According to HSE06 hybrid DFT, the Sc_Al–Hf_Al complex in AlN (charge 0, spin 1/2, about C1 symmetry, nucleus: Sc with 4 N at 2.05 to 2.11 Å, part of the defect and with the most spin) (remark: transition-metal guests' couplings missed their lab check; the orbital term is left out, and may be large) has a ⁴⁵Sc principal hyperfine coupling constant (smallest in magnitude) of -0.20 MHz, an eigenvalue of the hyperfine matrix A(⁴⁵Sc) with the middle absolute value of -15.4 MHz, a largest-magnitude principal ⁴⁵Sc HFCC of 85.2 MHz and a core-polarization contribution to the ⁴⁵Sc isotropic hyperfine coupling constant of -36.5 MHz.

At the HSE06 hybrid DFT level, Al on Zr's site next to Sc on Zr's site in monoclinic ZrO2 (P21/c) (charge -1, spin 1/2, about C1 symmetry, nucleus: Sc with 7 O at 2.06 to 2.37 Å, part of the defect, 2.37 Å from the atom with the most spin) (remark: transition-metal guests' couplings missed their lab check; this charge is never the stable one) shows a ⁴⁵Sc principal hyperfine coupling constant (smallest in magnitude) of -8.73 MHz, an eigenvalue of the hyperfine matrix A(⁴⁵Sc) with the middle absolute value of -9.59 MHz, a largest-magnitude principal ⁴⁵Sc HFCC of -9.77 MHz and a core-polarization contribution to the ⁴⁵Sc isotropic hyperfine coupling constant of 0.91 MHz.

According to HSE06 hybrid DFT, the Y_Zr–Sc_Hf complex in HfZrO4 (Pc) (polar orthorhombic phase, Hf and Zr in alternate (001) planes, charge -1, spin 1/2, about C1 symmetry, nucleus: Sc with 7 O at 2.11 to 2.33 Å, part of the defect, 2.12 Å from the atom with the most spin) (remark: transition-metal guests' couplings missed their lab check; this charge is never the stable one) has a ⁴⁵Sc principal hyperfine coupling constant (smallest in magnitude) of -14.8 MHz, an eigenvalue of the hyperfine matrix A(⁴⁵Sc) with the middle absolute value of -15.3 MHz, a largest-magnitude principal ⁴⁵Sc HFCC of -15.7 MHz and a core-polarization contribution to the ⁴⁵Sc isotropic hyperfine coupling constant of 1.52 MHz.